DFT results

r2SCAN+rVV10 gives the Ti_4 cluster on α-cristobalite SiO2(101) (2.4 OSiMe3/nm², 2.4 OH/nm²) (most stable 3D or vertical isomer) (remark: may include a change of the surface itself; an atom lies within the surface) a shortest Ti-Ti distance within the cluster of 2.09 Å, a shortest distance to a surface O atom of 2.10 Å, a net Bader charge on the cluster of 2.44 e, a net Hirshfeld spin moment on the cluster of 1.7 μB and an adhesion energy against the free cluster frozen in this shape (positive if bound) of 3.66 eV.
PBEsol on HSE06 geometries gives the Li-Fe pair (Li(i)–Fe(Ga)) in β-Ga2O3 (charge +1, spin 5/2, on the Ga site with 6 O at a mean 2.00 Å, about C1 symmetry, nucleus: O with 3 Ga at 1.86 to 2.11 Å and 1 Fe at 2.05 Å, 2.05 Å from the atom with the most spin) an isotropic ¹⁷O hyperfine coupling a of -10.1 MHz, an axial ¹⁷O hyperfine coupling b (A∥ = a + 2b) of -2.91 MHz, a quadrupole coupling eQVzz/h of ¹⁷O of -2.65 MHz and a net spin on the atom (in its Voronoi cell) of 0.106 electrons.